{"compound": "orthorhombic KYSn2O6", "space_group": "Amm2, orthorhombic", "system": "Amm2 starting geometry", "method": "MACE-MPA-0 (machine-learned potential)", "E_form [eV/atom]": -2.2}
{"compound": "rhombohedral Hf2Nb2TiC5", "space_group": "R3m, rhombohedral", "method": "DFT-PBEsol", "E_form [eV/atom]": -0.8}
{"compound": "rhombohedral SnCdS2", "space_group": "R-3m, rhombohedral", "method": "MACE-MPA-0 (machine-learned potential)", "E_form [eV/atom]": -0.5}
{"compound": "Li2V3SbO8", "space_group": "R-3m", "method": "PBE+U", "E_form [eV/atom]": -2.4}
{"compound": "PdPt3", "space_group": "P4/mmm", "method": "DFT-PBEsol", "E_form [eV/atom]": 0.0}
{"compound": "trigonal ordered Al0.5Ga0.5P", "space_group": "P3m1, trigonal", "method": "DFT-PBEsol", "E_form [eV/atom]": -0.5}
{"compound": "trigonal ordered Cs0.5Li1.5O", "space_group": "P-3m1, trigonal", "method": "DFT-PBE", "E_form [eV/atom]": -1.4}
{"compound": "hexagonal TiZn2", "space_group": "P63/mmc, hexagonal", "method": "DFT-PBEsol", "remark": "doubtful: it includes the strain energy of another functional's geometry", "E_form [eV/atom]": -0.2}